Calculated properties

An Al atom (bonded to 3 Cl, and to O of the surface) of intact adsorbed AlCl3 on α-cristobalite-phase SiO<sub>2</sub>(101) with 4.9 surface Si-H species per nm² (adsorption density 0.61 nm⁻²) was studied in PBEsol ΔSCF on r2SCAN+rVV10 geometries (remark: its lab check passed, but had no case like this; its calibration, in a metal, may not carry over), where its Al 2p3/2 binding energy (referenced to the vacuum level of the adsorbate-free surface, calibrated to one measured line) equals 80.40 eV. An O atom (neighbours In at 2.11 Å (which has 5 O), In at 2.18 Å (5 O), In at 2.19 Å (5 O), In at 2.25 Å (6 O)) in amorphous 10:1:1 indium-gallium-zinc oxide (melt-quench model no. 7, without defects) was studied in r2SCAN meta-GGA (remark: not checked against measurements; a learned potential made the glass), where its initial-state contribution to the O 1s binding energy shift from the average over O atoms in the defect-free film equals -0.07 eV. thermal ALD, film: CoSi<sub>2</sub>, starting surface: CoSi<sub>2</sub>(110), mixed Co/Si termination, pulse sequence: Co<sub>2</sub>(CO)<sub>8</sub>, SiH<sub>4</sub> (doses: 10 Pa for 2 s then 100 Pa for 10 s, with 5 s purges) was studied in a mean-field microkinetic model on rev-vdW-DF2 (worse than guessing on published processes) (remark: this model missed its lab check; growth from the precursor alone may be false; the model has no sink for the precursor's carbon, so any that stays limits growth; unlimited, CVD-like growth from an endless supply of gas, with solid C favoured; the amount may depend on the film's assumed reach), where its net Co growth per cycle at 200 °C equals 31 atoms/nm², its net Si growth per cycle at 200 °C equals 62 atoms/nm², its net Co growth per cycle at 300 °C equals 53 atoms/nm², its net Si growth per cycle at 300 °C equals 110 atoms/nm², its net Co growth per cycle at 400 °C equals 110 atoms/nm² and its net Si growth per cycle at 400 °C equals 220 atoms/nm². Within transition-state theory with Eckart tunneling on r2SCAN-D4//ωB97X-D3(BJ), the gas-phase ligand-exchange reaction TaI<sub>5</sub> + TiCl<sub>4</sub> → TaClI<sub>4</sub> + TiCl<sub>3</sub>I (remark: not checked against measurements; overstated, as the saddle lies below the reactants) is found to have a log10 of the high-pressure-limit rate constant (cm³ molecule⁻¹ s⁻¹) at 100 °C of -16.3, a log10 of the high-pressure-limit rate constant (cm³ molecule⁻¹ s⁻¹) at 200 °C of -16.2, a log10 of the high-pressure-limit rate constant (cm³ molecule⁻¹ s⁻¹) at 300 °C of -16.1 and a log10 of the high-pressure-limit rate constant (cm³ molecule⁻¹ s⁻¹) at 400 °C of -16.0. anatase TiO2 with 1 Be for Ti and 2 Sb for Ti in 16 formula units (lowest arrangement found, stress-free, space group P1, the ideal anatase cell's axes a ≤ b, single domain at 0 K and fixed strain) was studied in DFT-LDA (remark: the same calculation in r2SCAN+rVV10 missed its lab check; the cell is polar, so this may be a frozen ferroelectric's response), where its a-axis large-signal dielectric constant κ for a ±1 MV/cm field swing equals 43.3, its induced polarization along the a axis at 1 MV/cm for the stiffer field polarity equals 3.72 μC cm⁻², its W<sub>st</sub> (1 MV/cm, E ∥ a, stiffer sense) equals 1.84 J/cm³, its P(1 MV/cm) − P(0) along a in the softer sense equals 3.77 μC cm⁻² and its capacitive energy density at an a-axis electric field of 1 MV/cm with the softer polarity equals 1.86 J/cm³. Within r2SCAN+rVV10, the reaction SiHCl* → SiCl* + H* (decomposition of an adsorbed fragment; the group's H moves to a surface Ge atom that is bonded to its site) bridging neighbouring atoms of two dimers in one row (Ge and Ge) on otherwise bare Si(001)-2×1 with a single-atomic-layer Ge termination (surface supercell of 2.36 nm²) (remark: the reference surface relaxed to a lower form) is found to have an E<sub>ZPE</sub>(TS) − E<sub>ZPE</sub>(initial state) of -0.09 eV. F on O's site next to Ti on Hf's site in monoclinic HfO2 (space group P21/c) (on the O site with 3 Hf neighbours at a mean 2.08 Å, net spin 1 μB at charge 0 and 2 μB at charge -1) was studied in HISS (remark: the host also self-traps holes; such values missed their lab check), where its emission FWHM at 0 K for hole capture in charge state -1 equals 0.61 eV. Pd<sub>i</sub> in C-type La<sub>2</sub>O<sub>3</sub> was studied in G0W0@r2SCAN + r2SCAN relaxation energies (remark: a lower state may be missing; less sure for a partly filled d or f shell; r2SCAN misplaces the host's 4f levels; the host's gap may be too narrow; not converged with the cell's size; not checked against measurements), where its (+2/0) CTL above the VBM equals 2.13 eV. Within LC-ωPBE-D3(BJ)/SMD//B3LYP-D4, the aqueous cleavage of the Ge-H bond of GeH(SiH3)(OH)-H (a cluster model of SiGe) by OH⁻ (3 further explicit waters, etchant at 1 mol/L, associative path) (remark: this method missed its lab check; rough, as its top isn't a saddle; ωB97M-V's barriers for Ge and SiGe are far above those from measured etch rates) is found to have a base-10 logarithm of the per-bond Eyring rate in s⁻¹ at 25 °C and an etchant concentration of 1 mol L⁻¹ of -5.4. The Ga<sub>Al</sub>–H<sub>i</sub> center in sapphire (Al<sub>2</sub>O<sub>3</sub>) (total magnetic moment 0 μB for q = +1 and 1 μB for q = 0, metastable configuration at q = +1) was studied in DD-r2SCAN (remark: one charge is never the lowest (negative U); other motions may carry the capture; one vibration describes it poorly; from an extrapolated curve; such barriers missed their lab check, and real ones can be far lower), where its non-radiative hole-capture barrier by Marcus theory, starting from charge state 0 equals 0.36 eV. Within HSE06 hybrid DFT, an O vacancy holding one H (charge 0; as H on metal; the missing O was bonded to 3 In; nearest metals In at 2.1 Å, In at 2.2 Å, In at 2.3 Å, Ga at 3.0 Å and Zn at 3.4 Å) in amorphous 4:2:3 indium-gallium-zinc oxide (remark: not checked against measurements; a learned potential made the glass; a separate and much higher structure than the next lower charge's; it may ionize in a larger cell) is found to have an energy relative to the average of the two neighboring charge states (positive if this form is never stable) of 1.94 eV. Within r2SCAN+rVV10, CF<sub>2</sub> adsorbed on H-terminated Ge(111), with one H on each top Ge atom (molecular adsorption, coverage 0.80 nm⁻²) (remark: at best metastable, as a reacted form is lower in r2SCAN+rVV10) is found to have a q<sub>ads</sub> (Bader, net) of -0.21 e and a ΔE<sub>vac</sub> on adsorption of 0.31 eV. A free-standing 1.86 nm thick (110) film of RuSi (space group Pm-3m) (9 atomic layers, 300 K, current along [1-10]) was studied in PBEsol on rescaled r2SCAN geometries (remark: not checked against measurements), where its ballistic conductance per unit width equals 11.2 G₀/nm, its ballistic Landauer conductance per cross-sectional area G/A equals 0.467 ×10¹⁵ S/m², its (G<sub>bal</sub>/A)/(G<sub>bal</sub>/A)_bulk equals 1.03 and its relative conductivity σ/σ<sub>bulk</sub> (constant-τ approximation, same τ for both) equals 0.763. A Zn atom (bonded to 4 O; 3.05 Å from the defect) at an O vacancy (charge 0; the missing O was bonded to 4 Zn; nearest metals Zn at 1.7 Å, Zn at 1.8 Å, Zn at 2.0 Å, Zn at 3.1 Å and Zn at 3.3 Å) in amorphous oxide of Ga and Zn in the atomic ratio 1:2 was studied in r2SCAN meta-GGA (remark: such values missed their lab check; a learned potential made the glass), where its C_Q (e²qQ/h) of ⁶⁷Zn equals 18.6 MHz and its η (EFG) equals 0.48. Within HSE06 on r2SCAN geometries, an O atom (bonded to 3 Ga and 1 Zn; 2.58 Å from the defect) at an O vacancy holding one H (charge +1; as H on metal; the missing O was bonded to 3 Ga; nearest metals Ga at 1.7 Å, Ga at 2.1 Å, Ga at 3.0 Å, Ga at 3.0 Å and Zn at 3.1 Å) in amorphous oxide of Ga and Zn in the atomic ratio 2:1 (remark: such values missed their lab check; a learned potential made the glass; the sign means little, as η is near 1) is found to have a ¹⁷O NMR quadrupolar coupling parameter C_Q of 2.83 MHz. The N<sub>As</sub>–Se<sub>As</sub> center in GaAs (charge 0, spin 1/2, about Cs symmetry, nucleus: Ga with 4 As at 2.45 to 2.47 Å, 7.61 Å from the atom with the most spin, mean of 2 alike) was studied in PBEsol on HSE06 geometries (remark: this charge is never the stable one; the cell is far too small for this state), where its Voronoi spin population of the atom equals 0.015 electrons. Vacancy-mediated migration of Pt in hexagonal VN (space group P-6m2) (on the V sublattice, in a pair with one V vacancy) was studied in PBEsol on r2SCAN geometries (remark: not checked against measurements; a structure wasn't relaxed in its final electronic state; activation energies built on it missed their lab check), where its migration barrier within the (001) plane equals 3.31 eV, its upper bound on the migration barrier for three-dimensional diffusion equals 3.31 eV and its E<sub>saddle</sub>,max (solute hops) − E<sub>min</sub> (solute–vacancy pair) equals 3.11 eV. Within DFT-LDA, wurtzite-structure Al<sub>0.67</sub>Sc<sub>0.33</sub>N containing 4.17 at.% magnesium and 4.17 at.% silicon relative to total cations (stress-free, one Al<sub>28</sub>Sc<sub>16</sub>Si<sub>2</sub>Mg<sub>2</sub>N<sub>48</sub> SQS, homogeneous ferroelectric reversal along the path through the layered-hexagonal nonpolar reference) (remark: the same calculation in r2SCAN+rVV10 missed its lab check; real films switch at far lower fields) is found to have a homogeneous-switching coercive field from the path's steepest slope, forward of 7.8 MV/cm and an intrinsic coercive field from the maximum slope of the switching path, backward of 8.0 MV/cm. Ir<sub>Si</sub> in 4H-SiC (4H polytype, charge -1, spin 1, on the hexagonal site of Si, about Cs symmetry, nucleus: C with 3 Si at 1.84 Å and 1 Ir at 2.08 Å, 2.08 Å from the atom with the most spin) was studied in r2SCAN on HSE06 geometries (remark: the ground state is unsure), where its Voronoi spin population of the atom equals 0.156 electrons. An O vacancy (charge +2; 0.2 Å into the amorphous InGaZnO4 from the interface; nearest its centre are O at 1.7 Å, Al at 2.1 Å and Zn at 2.3 Å) in a stack of amorphous Al<sub>2</sub>O<sub>3</sub> film on amorphous InGaZnO<sub>4</sub> was studied in PBEsol on HSE06 geometries (remark: atoms' shifts narrowly missed their lab check; one small model of the interface; includes a wider rearrangement of the stack), where its defect-induced initial-state O 1s core-level shift for one atom 1.7 Å from the defect center equals -0.57 eV, its defect-induced initial-state Al 2p core-level shift for one atom 2.1 Å from the defect center equals -0.06 eV, its defect-induced initial-state Zn 2p core-level shift for one atom 2.3 Å from the defect center equals 0.84 eV, its defect-induced initial-state O 1s core-level shift for one atom 2.5 Å from the defect center equals 0.60 eV, its defect-induced initial-state Al 2p core-level shift for one atom 2.6 Å from the defect center equals -0.01 eV and its defect-induced initial-state Ga 2p core-level shift for one atom 2.7 Å from the defect center equals 0.81 eV. hexagonal WC (space group P-6m2) (structure type WC, [0001] tensile test at a constant 4 GPa confining pressure, otherwise relaxed, stress and strain zeroed after hydrostatic loading) was studied in r2SCAN meta-GGA, where its length of the most stretched W–C bond at 12.5% tensile strain equals 2.288 Å. a Si dangling bond (backed by one Ge, one O and one Si) with Sb in place of the Si near the interface of SiO2 on Si0.5Ge0.5(001) strained to Si (distance from interface 2 into the Si<sub>0.5</sub>Ge<sub>0.5</sub>: 0.7 Å) was studied in HSE06 hybrid DFT (remark: one site in one model), where its net spin magnetic moment in charge state -2 equals 0.00 Bohr magnetons, its nearest-neighbour distance of the Sb atom (Sb–Si), q = -2 equals 2.525 Å and its IAO charge on the antimony atom (q = -2) equals -0.10 e. Within r2SCAN ΔSCF on HSE06 geometries, an O atom (bonded to 2 Si at 1.62 to 1.64 Å with an angle of 150°; 2.0 Å from the defect's centre; at the Si0.5Ge0.5/SiO2 interface at the channel's lower face) at a Si dangling bond (backed by one Ge, one O and one Si) with added F (charge 0; 0.2 Å into the amorphous SiO2 from the Si0.5Ge0.5/SiO2 interface at the channel's lower face) in a stack of HfO<sub>2</sub>/SiO<sub>2</sub>/Si<sub>0.5</sub>Ge<sub>0.5</sub>(001) (channel strained to Si) (remark: atoms' shifts narrowly missed their lab check; one small model of the interface; the alloy is an ordered stand-in) is found to have an O 1s core-level shift (CLS) referenced to the same atom in the defect-free cell of 0.15 eV. Within r2SCAN+rVV10, the band of the Si-H stretch of SiH bonded to three Si (one mode per cell) at the reacting site after the step Ge2H6(g) → Ge2H5* + H* (at two bonded surface atoms (bare Si and bare Si)) on otherwise hydrogen-covered silicon (110) face (simulation cell of 1.3 nm²) (remark: the product may have lower forms) is found to have an ω<sub>harm</sub> of 2139 cm^-1, an anharmonic wavenumber estimated from a Morse potential of 2059 cm^-1 and a harmonic frequency with H replaced by D of 1539 cm^-1. The Si<sub>Hf</sub>–Sr<sub>Hf</sub> center in HfZrO<sub>4</sub> (space group Pc) (polar orthorhombic phase, Hf and Zr in alternate (001) planes, charge -1, spin 1/2, about C1 symmetry, nucleus: Zr with 7 O at 2.05 to 2.27 Å, 2.27 Å from the atom with the most spin) was studied in HSE06 hybrid DFT (remark: this charge is never the stable one; the isotropic part is numerically unsure by about 3 MHz; the isotropic part lacks core polarization), where its smallest-magnitude principal value of the ⁹¹Zr hyperfine tensor equals 9.93 MHz, its ⁹¹Zr hyperfine interaction tensor eigenvalue of second-largest magnitude equals 10.7 MHz and its zirconium-91 principal hyperfine coupling (largest in magnitude) equals 11.6 MHz. An H on metal at an O vacancy holding two H (charge 0) in amorphous oxide of Ga and Zn in the atomic ratio 5:1 was studied in r2SCAN meta-GGA (remark: such values missed their lab check, which had only other elements; a learned potential made the glass; some sites include a lasting rearrangement of the glass), where its mean magnitude of the nuclear quadrupole coupling constant C_Q of ²H over the 4 sites bonded to 1 Ga and 1 Zn equals 0.076 MHz. cubic zinc-blende Al<sub>0.75</sub>Sc<sub>0.25</sub>N with 4.17% of the cations substituted by Ca and 4.17% by Si (fully relaxed, single Al<sub>32</sub>Sc<sub>12</sub>Si<sub>2</sub>Ca<sub>2</sub>N<sub>48</sub> SQS) was studied in DFT (PBEsol) (remark: not checked against measurements), where its cell length a equals 4.519 Å. Within HSE06-D3//r2SCAN+rVV10, SiMe3(NMe2) adsorbed on diamond(111), with one H on each top C atom (coverage 1.14 per nm², intact) (remark: not checked against measurements) is found to have an E<sub>slab</sub>+ads − E<sub>slab</sub> − E<sub>ads</sub>,free of -0.54 eV. Ag grain-boundary diffusion in the (11-22)[1-100] symmetric tilt GB of HCP Ru was studied in RPBE (remark: the same calculation in r2SCAN missed its lab check), where its segregation energy relative to the most stable site in bulk Ru (negative = favourable) equals -0.45 eV. gaseous Al(OH)(Me-amd)2 (name: bis(N,N'-dimethylacetamidinato)(hydroxo)aluminium) was studied in binary-encounter-Bethe (BEB) theory on Hartree-Fock orbitals with an ωB97M-V threshold (remark: this method missed its lab check), where its peak total electron-impact ionisation cross-section equals 32.7 Å². Within r2SCAN+rVV10//rev-vdW-DF2, the reaction MoCp(CO)2(NO)(g) + 4 H2(g) → Mo(s) + HCN(g) + 3 CO(g) + 3 CH4(g) (remark: this method missed its lab check, putting depositions too far uphill) is found to have a ZPE-uncorrected reaction energy (electronic energies only) of -0.64 eV, a ΔG at 200 °C with each gas at 1 bar of -2.09 eV, a ΔG at 300 °C with each gas at 1 bar of -2.47 eV and a ΔG at 400 °C with each gas at 1 bar of -2.82 eV. Within r2SCAN+rVV10, a supported Nb_2 cluster on NH<sub>2</sub>- and NH-covered β-Si<sub>3</sub>N<sub>4</sub>(10-10) (4.5 and 4.5 per nm², respectively) (most stable structure that is 3D or stands on the surface) (remark: may include a change of the surface itself) is found to have a shortest Nb-Nb distance in the cluster of 2.12 Å, a closest contact with a surface N atom of 2.37 Å, an overall charge state of the cluster from Bader charge analysis of 0.17 e, a total Hirshfeld spin moment of the cluster of 0.0 Bohr magnetons and an energy to detach the cluster from the support with its shape held frozen (positive if bound) of 2.41 eV.